Compound & Case & Theory & Remark & Result \\
\hline
non-crystalline Ga$_2$O$_3$ & Ga atom (bonded to 5 O; 2.38 Å from the defect) at interstitial H (charge +1; as a hydroxyl; nearest metals Ga at 2.4 Å, Ga at 2.4 Å, Ga at 2.8 Å, Ga at 3.0 Å and Ga at 3.3 Å) & LAK on r2SCAN geometries & such values missed their lab check; a learned potential made the glass & ⁷¹Ga QCC (C_Q) -22.3 MHz \\
amorphous Ga-Zn oxide (Ga:Zn = 5:1) & Ga atom (bonded to 4 O; 3.26 Å from the defect) at interstitial H (charge -1; as a hydroxyl; nearest metals Ga at 2.4 Å, Ga at 2.5 Å, Ga at 2.6 Å, Ga at 3.1 Å and Ga at 3.2 Å) & LAK on r2SCAN geometries & such values missed their lab check; a learned potential made the glass; metals trap two of the electrons; includes a lasting rearrangement of the glass & ⁷¹Ga QCC (C_Q) 20.1 MHz \\
a-In-Ga-O (cation ratio In:Ga = 1:5) & Ga atom (bonded to 5 O; to 4 O without the defect; 2.77 Å from the defect) at interstitial H (charge -1; as a hydroxyl; nearest metals Ga at 2.4 Å, Ga at 2.7 Å, In at 2.7 Å, Ga at 2.8 Å and In at 3.2 Å) & LAK on r2SCAN geometries & such values missed their lab check; a learned potential made the glass; it may ionize in a larger cell; metals trap two of the electrons, and in HSE06 such forms are almost never as stable as charge +1 & ⁷¹Ga QCC (C_Q) -21.5 MHz \\
amorphous InGaZnO4 (cooled at 3 K/ps) & Ga atom (bonded to 5 O at 1.85 to 2.03 Å) (the higher in coupling of 2 such), defect-free, quenched sample 6 & r²SCAN & such values missed their lab check; a learned potential made the glass; the sign means little, as η is near 1 & ⁷¹Ga QCC (C_Q) -16.1 MHz; electric-field-gradient (EFG) asymmetry η 0.98 \\
amorphous Ga-Zn oxide (Ga:Zn = 2:1) & Ga atom (bonded to 4 O; 3.09 Å from the defect) at an O vacancy (charge +2; the missing O was bonded to 2 Ga and 1 Zn; nearest metals Ga at 2.1 Å, Zn at 2.1 Å, Ga at 2.5 Å, Zn at 2.8 Å and Ga at 3.1 Å) & HSE06 on r2SCAN geometries & such values missed their lab check; a learned potential made the glass; includes a lasting rearrangement of the glass & ⁷¹Ga QCC (C_Q) 25.1 MHz \\
amorphous phase of In-Ga-Zn-O with 1:4:1 cation stoichiometry & Ga atom (bonded to 4 O; 3.99 Å from the defect) at an O vacancy holding one H (charge +1; as H on metal; the missing O was bonded to 1 In and 2 Ga; nearest metals Ga at 1.8 Å, Ga at 1.9 Å, In at 2.4 Å, Ga at 3.2 Å and Ga at 3.5 Å) & HSE06 on r2SCAN geometries & such values missed their lab check; a learned potential made the glass & ⁷¹Ga QCC (C_Q) 15.5 MHz \\
a-Ga-Zn-O (cation ratio Ga:Zn = 1:1) & Ga atom (bonded to 4 O; 3.97 Å from the defect) at interstitial H (charge +1; as a hydroxyl; nearest metals Ga at 2.4 Å, Zn at 2.6 Å, Zn at 2.6 Å, Ga at 2.6 Å and Zn at 2.7 Å) & HSE06 on r2SCAN geometries & such values missed their lab check; a learned potential made the glass & ⁷¹Ga QCC (C_Q) -6.4 MHz \\
amorphous In-Ga-Zn oxide (In:Ga:Zn = 1:3:6) & Ga atom (bonded to 4 O; 3.90 Å from the defect) at an O vacancy holding one H (charge -1; as H on metal; the missing O was bonded to 1 In, 1 Ga and 2 Zn; nearest metals Zn at 1.6 Å, Zn at 1.8 Å, Ga at 2.2 Å, In at 2.3 Å and Zn at 2.6 Å) & LAK on r2SCAN geometries & such values missed their lab check; a learned potential made the glass; it may ionize in a larger cell; metals trap two of the electrons, and in HSE06 such forms are almost never as stable as charge +1 & ⁷¹Ga QCC (C_Q) -7.9 MHz \\
amorphous phase of In-Ga-Zn-O with 2:3:1 cation stoichiometry & Ga atom (bonded to 6 O at 1.92 to 2.26 Å), defect-free, melt-quenched sample 4 & r²SCAN & such values missed their lab check; a learned potential made the glass; the sign means little, as η is near 1 & ⁷¹Ga QCC (C_Q) -11.6 MHz; electric-field-gradient (EFG) asymmetry η 0.96 \\
amorphous phase of In-Ga-Zn-O with 1:1:2 cation stoichiometry & Ga atom (with a share of the trapped electrons; neighbours O at 1.86, 1.87 and 1.95 Å; nearest metal In at 2.58 Å; 2.98 Å from the defect) at interstitial H (charge -1; as a hydroxyl; nearest metals Zn at 2.5 Å, Ga at 2.5 Å, Zn at 2.6 Å, Ga at 2.7 Å and Zn at 2.8 Å) & LAK on r2SCAN geometries & such values missed their lab check; a learned potential made the glass; metals trap two of the electrons, and in HSE06 such forms are almost never as stable as charge +1; includes a lasting rearrangement of the glass & ⁷¹Ga QCC (C_Q) 19.7 MHz; electric-field-gradient (EFG) asymmetry η 0.59 \\
a-In-Ga-O (cation ratio In:Ga = 1:2) & Ga atom (with a share of the trapped electrons; neighbours O at 1.83, 1.92 and 1.98 Å; nearest metal Ga at 2.47 Å; 1.69 Å from the defect) at an O vacancy (charge 0; the missing O was bonded to 2 Ga; nearest metals Ga at 1.6 Å, Ga at 1.7 Å, Ga at 2.6 Å, In at 3.3 Å and In at 3.5 Å) & HSE06 on r2SCAN geometries & such values missed their lab check; a learned potential made the glass; the sign means little, as η is near 1 & ⁷¹Ga QCC (C_Q) 26.7 MHz; electric-field-gradient (EFG) asymmetry η 0.90 \\
amorphous phase of In-Ga-Zn-O with 2:1:3 cation stoichiometry & Ga atom (bonded to 4 O; 3.75 Å from the defect) at an O vacancy holding one H (charge -1; as H on metal; the missing O was bonded to 2 In and 2 Zn; nearest metals In at 1.4 Å, In at 2.3 Å, Zn at 2.4 Å, Zn at 3.1 Å and Zn at 3.1 Å) & HSE06 on r2SCAN geometries & such values missed their lab check; a learned potential made the glass; it may ionize in a larger cell; metals trap two of the electrons, and in HSE06 such forms are almost never as stable as charge +1; the sign means little, as η is near 1 & ⁷¹Ga QCC (C_Q) -9.0 MHz \\
a-In-Ga-O (cation ratio In:Ga = 3:1) & Ga atom (bonded to 5 O at 1.88 to 2.04 Å), defect-free, melt-quenched sample 6 & r²SCAN & such values missed their lab check; a learned potential made the glass & ⁷¹Ga QCC (C_Q) 8.5 MHz; electric-field-gradient (EFG) asymmetry η 0.82 \\
amorphous phase of In-Ga-Zn-O with 3:2:1 cation stoichiometry & Ga atom (bonded to 4 O; 2.88 Å from the defect) at interstitial H (charge -1; as a hydroxyl; nearest metals Ga at 2.3 Å, In at 2.3 Å, In at 2.6 Å, In at 2.9 Å and Ga at 2.9 Å) & HSE06 on r2SCAN geometries & such values missed their lab check; a learned potential made the glass; it may ionize in a larger cell; metals trap two of the electrons, and in HSE06 such forms are almost never as stable as charge +1 & ⁷¹Ga QCC (C_Q) 16.1 MHz \\
a-In-Ga-O (cation ratio In:Ga = 2:1) & Ga atom (bonded to 4 O at 1.84 to 1.87 Å), defect-free, melt-quenched sample 8 & r²SCAN & such values missed their lab check; a learned potential made the glass & ⁷¹Ga QCC (C_Q) -2.6 MHz; electric-field-gradient (EFG) asymmetry η 0.58 \\
a-Ga-Zn-O (cation ratio Ga:Zn = 1:2) & Ga atom (with a share of the trapped electrons; neighbours O at 1.89, 1.93 and 1.96 Å; nearest metal Ga at 2.52 Å; 1.64 Å from the defect) at an O vacancy with one H 2.8 Å away (charge -1; as H on metal; the missing O was bonded to 3 Ga; the metals nearest to the vacant site are Ga at 1.5 Å, Ga at 1.6 Å, Ga at 2.5 Å, Zn at 3.3 Å and Zn at 3.7 Å) & HSE06 on r2SCAN geometries & such values missed their lab check; a learned potential made the glass; metals trap two of the electrons, and in HSE06 such forms are almost never as stable as charge +1; the sign means little, as η is near 1 & ⁷¹Ga QCC (C_Q) -22.3 MHz; electric-field-gradient (EFG) asymmetry η 0.99 \\
amorphous phase of In-Ga-Zn-O with 1:2:1 cation stoichiometry & Ga atom (bonded to 5 O at 1.84 to 1.94 Å), defect-free, melt-quenched sample 6 & HSE06 on r2SCAN geometries & such values missed their lab check; a learned potential made the glass & ⁷¹Ga QCC (C_Q) 8.2 MHz \\
amorphous phase of In-Ga-Zn-O with 3:1:1 cation stoichiometry & Ga atom (bonded to 4 O; 3.53 Å from the defect) at an O vacancy (charge 0; the missing O was bonded to 2 In and 1 Ga; nearest metals In at 1.4 Å, Ga at 1.8 Å, In at 2.9 Å, In at 3.3 Å and Zn at 3.5 Å) & HSE06 on r2SCAN geometries & such values missed their lab check; a learned potential made the glass; includes a lasting rearrangement of the glass & ⁷¹Ga QCC (C_Q) -15.4 MHz \\
a-In-Ga-O (cation ratio In:Ga = 1:1) & Ga atom (neighbours O at 1.81, 1.83, 1.84 and 1.89 Å; nearest metal In at 2.97 Å; 2.3 Å from the defect) at an O vacancy (charge +2; the missing O was bonded to 1 In and 2 Ga; nearest metals Ga at 2.2 Å, Ga at 2.3 Å, In at 2.5 Å, Ga at 2.8 Å and Ga at 3.6 Å) & r²SCAN & such values missed their lab check; a learned potential made the glass & ⁷¹Ga QCC (C_Q) -21.0 MHz; electric-field-gradient (EFG) asymmetry η 0.80 \\